{"formula": "a shorted capacitor of polar (Pca21) Hf0.5Zr0.5O2 (001) between Si-ended MoSi2(001) electrodes", "case": "8 cation planes thick, ordered alloy, tetragonal MoSi2 strained to fit the film, abrupt single-domain model, polarization counted from cubic fluorite", "xc": "LDA on r²SCAN+rVV10 geometries", "remark": "the same calculation in r2SCAN+rVV10 missed its lab check; includes any change in the interface's bonding", "change in electron barrier height on polarisation reversal (pointing away from the electrode minus towards it) [eV]": -0.90}
{"formula": "silicon", "case": "substitutional As dopant neighboring a Cl interstitial defect (As(Si)–Clᵢ), overall spin moment 1 μB when the defect charge is +1, 0 μB when it is 0, metastable arrangement when it is 0", "xc": "r2SCAN", "remark": "one charge is never the lowest (negative U); this method missed its lab check", "ε(+1/0) − E_v [eV]": 0.56, "donor ionization energy (+1/0) [eV]": 0.21}
{"formula": "a-InGaZnO (In:Ga:Zn = 3:2:1)", "case": "O atom (bonded to 2 In and 1 Ga; 2.76 Å from the defect) at an O vacancy (charge +2; the missing O was bonded to 4 In; nearest metals In at 2.4 Å, In at 2.4 Å, In at 2.6 Å, In at 2.7 Å and Ga at 3.3 Å)", "xc": "r2SCAN", "remark": "such values missed their lab check; a learned potential made the glass; includes a lasting rearrangement of the glass", "¹⁷O C_Q [MHz]": 5.03, "asymmetry parameter of the nuclear quadrupole interaction": 0.61}
{"formula": "pristine Si₀.₅Ge₀.₅(100) with buckled dimers in a p(2×2) arrangement", "case": "Cl atom (bonded to Si; Cl-Si 2.20 Å) of intact adsorbed Si2Cl6, coverage 0.82 × 10¹⁴ cm⁻²", "xc": "PBEsol ΔSCF on r²SCAN+rVV10 geometries", "remark": "its lab check passed, but had no case like this; one random arrangement of the alloy; at best metastable, as a reacted form is lower", "Cl 2p3/2 core-level binding energy (CLBE, from the surface's pre-adsorption vacuum level, aligned to one measured peak) [eV]": 203.15}
{"formula": "aqueous cleavage of the Si-H bond of Si-H on the dimer of a nine-atom cage cut from Si(100) and capped with H (a cluster model of silicon) by F⁻ with NH4⁺", "case": "1 M pre-complexed etchant, +3 explicit H2O, associative route", "xc": "ωB97M-V/SMD//B3LYP-D4", "remark": "this method missed its lab check", "E_el(reactant complex) − E_el(separated reactants) [kJ mol⁻¹]": -29.2, "electronic energy ΔE of the first TS (formation of the silicon-fluorine bond) with the isolated reactants as zero [kJ mol⁻¹]": 15.0, "electronic energy ΔE of the addition intermediate referenced to the free reactants [kJ mol⁻¹]": -0.8, "TS2 electronic energy referenced to the free reactants (Si-H bond-breaking and H-transfer step) [kJ mol⁻¹]": 83.9, "ΔE_el(separated reactants → product complex) [kJ mol⁻¹]": -48.6}
{"formula": "N on O's site with added H near the interface of amorphous Al2O3 on β-Ga2O3(-201)", "case": "interface 1, 3.3 Å deep in β-Ga₂O₃", "xc": "r2SCAN", "remark": "one site in one model; not checked against measurements", "binding energy (positive if bound) relative to interstitial H 4.3 Å into the β-Ga2O3 (Fermi level at mid-gap of β-Ga2O3) [eV]": 1.55, "binding energy (positive if bound) relative to interstitial H 4.3 Å into the β-Ga2O3 (Fermi level at the CBM of β-Ga2O3) [eV]": 1.98}
{"formula": "rhombohedral lanthanum aluminate", "sg": "R3̄c, rhombohedral", "case": "Ni substituting for Al (Ni(Al)), overall spin moment 0 μB when the defect charge is +1, 1 μB when it is 0", "xc": "HISS + one-dimensional multiphonon theory with HSE06 coupling", "remark": "such values missed their lab check badly, and real capture can be far faster", "hole capture cross section by direct multiphonon emission at 300 K for the defect in charge state 0 [cm²]": 3.1e-16}
{"formula": "SiO₂/4H-SiC (polar faces)", "case": "O vacancy (charge 0; 0.7 Å into the amorphous SiO2 from the interface at the C face (000-1) of 4H-SiC; nearest its centre are Si at 1.2 Å, C at 1.2 Å and O at 2.1 Å) in a stack", "xc": "PBEsol on HSE06 geometries", "remark": "atoms' shifts narrowly missed their lab check; one small model of the interface", "defect-induced Si 2p core-level binding energy shift (initial-state approximation, single atom at 2.8 Å from the defect centre, lower-valued of 2 groups there) [eV]": 0.09, "initial-state ΔBE(Si 2p) due to the defect (single atom, higher ΔBE of 2 site types 2.8 Å from defect center) [eV]": 0.41, "defect-induced initial-state O 1s core-level shift for one atom 3.1 Å from the defect center [eV]": -0.11, "defect-induced initial-state C 1s core-level shift for one atom 3.1 Å from the defect center [eV]": -0.19, "defect-induced initial-state O 1s core-level shift for one atom 3.2 Å from the defect center [eV]": 0.11, "defect-induced initial-state Si 2p core-level shift for one atom 3.2 Å from the defect center [eV]": -0.04}